Simulation summary

Formula & Case & Functional & Remark & Log10 of the rate of crossing the barrier in s⁻¹ (from the gas at 1 Torr, per free site, 100 °C) & Log10 of the rate of crossing the barrier in s⁻¹ (from the gas at 1 Torr, per free site, 200 °C) & Log10 of the rate of crossing the barrier in s⁻¹ (from the gas at 1 Torr, per free site, 300 °C) & Log10 of the rate of crossing the barrier in s⁻¹ (from the gas at 1 Torr, per free site, 400 °C) & Log10 of the rate constant of crossing the barrier in s⁻¹ (from the adsorbed state, 100 °C) & Log10 of the rate constant of crossing the barrier in s⁻¹ (from the adsorbed state, 200 °C) \\
\hline
α-cristobalite SiO$_2$(101) slab with 4.9 single Si–OH groups per square nanometer of surface & reaction O-SiH3* + NH2 → O-SiH2* + NH3 (hydrogen abstraction by a radical; following O-H* + SiH3(NiPr2) → O-SiH3* + HNiPr2; the grafted Si is bonded to one O of the surface), 1.63 nm² cell & transition-state theory on RPBE//r²SCAN+rVV10 & not checked against measurements; depends by tenths of an eV on whether the radical is hydrogen-bonded; depends on whether the radical takes a hydrogen bond & 2.3 & 2.2 & 2.2 & 2.2 & 9.9 & 10.2 \\